Calculated properties

[r2SCAN meta-GGA] 1T-vanadium diselenide: electronic density of states near the Fermi level (within about 0.4 eV) = 0.580 states/eV per atom, spin polarization near E_F = 78.16 %, largest on-site spin moment = 1.301 Bohr magnetons